At the MACE-MPA-0 (machine-learned potential) level, the (010) surface of MgZnO2 [Pmmn] (6.4 Å film) shows a surface energy per unit area of 0.75 J m-2. According to SevenNet-l3i5 (machine-learned potential), the (10$\bar{1}$0) surface of trigonal TaHf$_{2}$C$_{3}$ [P$\bar{3}$m1] (5.6 Å slab) has a surface energy per unit area of 3.41 J m-2. At the LDA level, Sn substituting for Bi in BiRuO3 [R3c] (1 in 6) (remark: doubtful: it includes the strain energy of another functional's geometry) shows a ΔE$_{sub}$ of -0.52 eV. According to PET-OMAD-S (machine-learned potential), the (100) surface of orthorhombic ordered In$_{0.5}$Ga$_{0.5}$S$_{0.5}$Te$_{0.5}$ [Pmn2$_{1}$] (6.1 Å slab) has a surface energy per unit area of 0.51 J m-2.